DFT results

PET-OMat-S (machine-learned potential) predicts that CuPt-ordered InGaSb2 (-2% biaxial strain parallel to (11-20)) has a strain-induced change in total energy of 6.591 meV/atom and a mean biaxial stress (tension positive) of -1.629 GPa.

PET-MAD-S 1.6+D3(BJ) (machine-learned potential) gives hexagonal cadmium(II) sulfide (CdS) in P6_3mc (+1.5% biaxial strain parallel to (10-10)) a strain-induced change in total energy of 2.521 meV/atom and a mean biaxial stress (tension positive) of 1.064 GPa.

SevenNet-0 (machine-learned potential) predicts that tetragonal Ta2WRu9 in P4/mmm (-1% biaxial strain parallel to (001)) has a strain-induced change in total energy of 1.403 meV/atom and a mean biaxial stress (tension positive) of -1.510 GPa.

GGA-PBEsol gives Sr2HfTiO6 in I4/m (+3% biaxial strain in the (001) plane, other dimensions held) a strain-induced change in total energy of 24.41 meV/atom and a mean biaxial stress (tension positive) of 10.03 GPa.

GGA-PBE gives orthorhombic Ga2TeSe in Fmmm (biaxially strained by +1% in the (001) plane, cell otherwise fixed) a strain-induced change in total energy of 0.950 meV/atom and a mean biaxial stress (tension positive) of 0.704 GPa.

GGA-PBEsol gives hexagonal manganese monosulfide (MnS) in P6_3/mmc ([1-100]–[0001] shear strain: +1.12%) (remark: doubtful: it includes the strain energy of another functional's geometry) a strain-induced change in total energy of -0.087 meV/atom.

PET-OMat-S (machine-learned potential) predicts that orthorhombic Pd5In3 in Pbam (biaxially strained by +1% in the (010) plane, cell otherwise fixed) has a strain-induced change in total energy of 2.829 meV/atom and a mean biaxial stress (tension positive) of 2.546 GPa.

PET-MAD-S 1.6 (machine-learned potential) predicts that trigonal GaAlSb2 in P3m1 (+1.5% [11-20] uniaxial strain, lateral dimensions fixed) has a strain-induced change in total energy of 1.944 meV/atom and a uniaxial stress (tension positive) of 1.403 GPa.

PET-OMat-S (machine-learned potential) predicts that CaBe2Ge2-type SrPt2As2 (-1.6% biaxial strain parallel to (100)) has a strain-induced change in total energy of 5.120 meV/atom and a mean biaxial stress (tension positive) of -2.578 GPa.

MACE-MPA-0 (machine-learned potential) gives InGaAl2N4 in I-42m (+4.5% shear strain between [100] and [001]) a strain-induced change in total energy of 10.96 meV/atom and a stress in shear of 6.415 GPa.

MACE-MPA-0+D3(BJ) (machine-learned potential) predicts that beta-YDS (+1.6% biaxial strain parallel to (100)) has a strain-induced change in total energy of 3.747 meV/atom and a mean biaxial stress (tension positive) of 2.841 GPa.

MACE-MPA-0 (machine-learned potential) predicts that orthorhombic Sr3Ru2SnO9 in Cmmm (+1.5% biaxial strain parallel to (001)) has a strain-induced change in total energy of 4.378 meV/atom and a mean biaxial stress (tension positive) of 3.472 GPa.

GGA-PBEsol predicts that rhombohedral PbCdSSe in R3m (under uniaxial strain of -1% in the [0001] direction) has a strain-induced change in total energy of 0.406 meV/atom and a uniaxial stress (tension positive) of -0.551 GPa.

GGA-PBEsol gives stannite copper cadmium germanium selenide in I-42m (-3.6% biaxial strain parallel to (001)) a strain-induced change in total energy of 13.88 meV/atom.

PBE+D4 gives Mg2CdHg3O6 in R3 (+1% biaxial strain in the (0001) plane) (remark: doubtful: it includes the strain energy of another functional's geometry) a strain-induced change in total energy of -0.346 meV/atom.

PBE+D3(BJ) predicts that trigonal Mo2S3Se in P3m1 (under uniaxial strain of +1.5% in the [1-100] direction) has a strain-induced change in total energy of 2.509 meV/atom and a uniaxial stress (tension positive) of 2.969 GPa.

GFN1-xTB (tight binding) predicts that rhombohedral Al2PAs in R3m (biaxially strained by +2.4% in the (0001) plane, cell otherwise fixed) has a strain-induced change in total energy of 12.01 meV/atom and a mean biaxial stress (tension positive) of 3.502 GPa.

DFT-LDA gives trigonal Sn4S7Se in P3m1 (biaxially strained by +2.4% in the (0001) plane, cell otherwise fixed) (remark: doubtful: it includes the strain energy of another functional's geometry) a strain-induced change in total energy of 25.16 meV/atom.

PBE+D3(BJ) predicts that rhombohedral Zn2PBr in R3m ([11-20]–[1-100] shear strain: +3.38%) has a strain-induced change in total energy of 2.133 meV/atom and a stress in shear of 0.908 GPa.

SevenNet-0 (machine-learned potential) gives tetragonal BaSrIrO4 in I4mm (biaxially strained by -3% in the (001) plane, cell otherwise fixed) a strain-induced change in total energy of 24.00 meV/atom and a mean biaxial stress (tension positive) of -9.588 GPa.

MACE-MPA-0 (machine-learned potential) gives HfZrTi2O8 in I-4 (+1.5% biaxial strain in the (001) plane, other dimensions held) a strain-induced change in total energy of 7.947 meV/atom and a mean biaxial stress (tension positive) of 7.481 GPa.

MACE-MPA-0 (machine-learned potential) gives A15 V3Si in Pm-3n (+2% biaxial strain in the (001) plane, other dimensions held) a strain-induced change in total energy of 10.32 meV/atom and a mean biaxial stress (tension positive) of 6.010 GPa.

SevenNet-0 (machine-learned potential) gives tetragonal W3MoO12 in P4/mmm (-2.4% biaxial strain parallel to (110)) a strain-induced change in total energy of 21.75 meV/atom and a mean biaxial stress (tension positive) of -10.51 GPa.

PET-OMat-S (machine-learned potential) gives monoclinic HfNbGe2Si2 in C2 (under uniaxial strain of +0.5% in the [010] direction) a strain-induced change in total energy of 0.247 meV/atom and a uniaxial stress (tension positive) of 0.963 GPa.